Computed values

crystal, space group, case, method, remark, result
c-AsB, -, "C-vacancy pair (C_As–V_B), ground-state configuration in each charge state", DFT (r2SCAN), the spin is unsure; not checked against measurements, "(0/-1) charge transition level above the VBM 0.39 eV; rate of change with pressure of ET − EV for the (0/-1) level 1 meV/GPa; d(EC − ET)/dp, 0/-1 level -8 meV/GPa"
C-type O3Y2, -, "Y-site Al, at the Y site with 6 O neighbors (average distance 2.28 Å), spin moment 1 μB in the +1 charge state and 0 μB in the 0 charge state", hybrid DFT (HSE06), -, (+1/0) charge transition level above the VBM 0.87 eV; (+1/0) charge transition level below the CBM 4.79 eV
rhombohedral BaO3Ti, -, Ba-site Nb, hybrid DFT (HSE06), less sure for a partly filled d or f shell; the host's gap is unsure, (+3/+2) charge transition level above the VBM 2.55 eV; (+3/+2) charge transition level below the CBM 1.61 eV; (+2/+1) charge transition level above the VBM 3.59 eV; (+2/+1) charge transition level below the CBM 0.57 eV
rhombohedral perovskite AlLaO3, -, Al-site Re, r2SCAN with HSE06 band edges, "spin-orbit coupling matters here, and is left out; less sure for a partly filled d or f shell; r2SCAN misplaces the host's 4f levels; the host's gap may be too narrow", (+1/0) charge transition level above the VBM 4.17 eV; (+1/0) charge transition level below the CBM 1.15 eV; (0/-1) charge transition level above the VBM 4.59 eV; (0/-1) charge transition level below the CBM 0.72 eV; (-1/-2) charge transition level above the VBM 4.87 eV; (-1/-2) charge transition level below the CBM 0.45 eV
CN4Si2, No. 41, Ru interstitial, DD-RSH-CAM, a lower state may be missing; less sure for a partly filled d or f shell; this method missed its lab check, (+2/+1) charge transition level above the VBM 2.61 eV; (+2/+1) charge transition level below the CBM 4.85 eV; (+1/0) charge transition level above the VBM 4.10 eV; (+1/0) charge transition level below the CBM 3.36 eV; (0/-1) charge transition level above the VBM 4.61 eV; (0/-1) charge transition level below the CBM 2.85 eV
alpha-quartz O2Si, No. 154, "C-F pair (C_O–F_O), spin state with total moment 1 μB for defect charge +2 and 0 μB for defect charge +1, metastable form of the defect at charge +1", HISS, one charge is never the lowest (negative U); a lower electronic state was found; the pair isn't bound at some charges; this method missed its lab check, (+2/+1) charge transition level above the VBM 3.41 eV; (+2/+1) charge transition level below the CBM 5.57 eV
MgO, No. 225, "N-Ti pair (N_O–Ti_Mg), ground-state configuration in each charge state", DFT (r2SCAN), not checked against measurements, "(0/-1) charge transition level above the VBM 5.44 eV; rate of change with pressure of ET − EV for the (0/-1) level 24 meV/GPa; d(EC − ET)/dp, 0/-1 level 37 meV/GPa"
HfO4Zr, No. 2, "Pd interstitial, atomically ordered alloy", DD-RSH-CAM, a lower state may be missing; less sure for a partly filled d or f shell; this method missed its lab check, (0/-2) charge transition level above the VBM 5.65 eV; (0/-2) charge transition level below the CBM 0.88 eV